Calculated properties

1. Ag3Cu (I4/mmm): TM density of states N(E) averaged over approximately E_F ± 0.2 eV 0.279 states/eV per atom, average electron speed at the Fermi level 12.49 10⁵ m/s